Within DFT-r2SCAN, interstitial hydrogen close to the interface of o-HfO2(100) with amorphous SiO2 (6.4 Å from interface 1 in a-SiO2, bonded to 1 O for q = +1 and to 1 Si for q = -1) (remark: one site in one model; a metastable level in HSE06; the H stays a proton, with its electrons on the stack's own atoms; the same calculation in HSE06 missed its lab check) is found to have a thermodynamic transition level (+1/0) with respect to the valence band maximum of orthorhombic HfO2 of 3.79 eV.